DFT results

According to LDA on r2SCAN+rVV10 geometries, an unsupported 8-cation-layer ZrO2 (101) slab cleaved from the monoclinic P21/c phase (42 Å² surface cell, 3 H2O added to each of the top and bottom faces) (remark: not checked against measurements; sensitive to the arrangement of H) has an absolute vacuum-level difference between the two surfaces of 0.01 eV. According to PBEsol on r2SCAN+rVV10 geometries, a free-standing θ-Al2O3(010) slab (C2/m) with 10 cation layers (Miller indices referred to a 11.8 × 2.9 × 5.6 Å cell, 3 HF adsorbed per 64 Å² surface cell on each side) (remark: not checked against measurements; sensitive to the arrangement of H) has an absolute vacuum-level difference between the two surfaces of 0.00 eV. At the r2SCAN on r2SCAN+rVV10 geometries level, an unsupported 8-cation-layer Hf0.5Zr0.5O2 (011) slab cleaved from the monoclinic P21/c phase (layered Hf/Zr ordering, 1 adsorbed NH3 per face, 38 Å² surface cell) (remark: not checked against measurements; sensitive to the arrangement of H) shows an absolute vacuum-level difference between the two surfaces of 0.03 eV. At the HSE06 on r2SCAN+rVV10 geometries level, an isolated (11-20)-oriented La2O3 film with 8 cation layers, taken from the hexagonal P-3m1 structure (Miller indices referred to a 3.9 × 3.9 × 6.1 Å cell, 2 HF adsorbed per 41 Å² surface cell on each side) (remark: not checked against measurements; sensitive to the arrangement of H) shows an absolute vacuum-level difference between the two surfaces of 0.02 eV and an IE shift vs. bare film (from bulk Ev, avg. of both faces) of 0.83 eV. At the r2SCAN+rVV10 level, a free-standing (001) film of 6 cation layers cut from α-PbO2-type (Pbcn) GeO2 (indexed on a 4.3 × 5.3 × 4.8 Å cell, 2×1 cell, with 5 H2O taken up on each face per 46 Å² cell) (remark: not checked against measurements; some molecules are loosely bound and turn easily; sensitive to the arrangement of H) shows an absolute vacuum-level difference between the two surfaces of 0.00 eV and an IE shift vs. bare film (from bulk Ev, avg. of both faces) of -1.75 eV. At the PBEsol on r2SCAN+rVV10 geometries level, a free-standing rock-salt (Fm-3m) ZnO(110) slab with 10 cation layers ((2×2) surface cell of 51 Å², 3 HF adsorbed per side) (remark: not checked against measurements; sensitive to the arrangement of H) shows an absolute vacuum-level difference between the two surfaces of 0.00 eV.